Calculations on STe2Zn3 (space group Cmc2_1, #36) with SG4 yield a volume of 25 Å³/atom. Calculations on CuN2V (space group R-3m, #166) with HSE06 yield a volume of 9 Å³/atom. Calculations on Ge2Si3Sn5 (space group R3m, #160) (at 2 GPa) with HISS yield a volume of 27 Å³/atom. Calculations on GeO4Si (space group Cmmm, #65) (+1% biaxial strain in the (001) plane) with PET-MAD-S 1.6 (machine-learned potential) yield a volume of 9 Å³/atom. Calculations on ZrCo3Al2 (space group P4/mmm) with HSE06 yield a volume of 13 Å³/atom. Calculations on CsKBr2 (space group R-3m) (at 3 GPa) with PET-MAD-S 1.6 (machine-learned potential) yield a volume of 36 Å³/atom. Calculations on Al2B2GaN5 (space group Imm2, #44) with r2SCAN yield a volume of 9 Å³/atom. Calculations on N4NbTiW2 (space group Amm2, #38) with PBEsol yield a volume of 10 Å³/atom.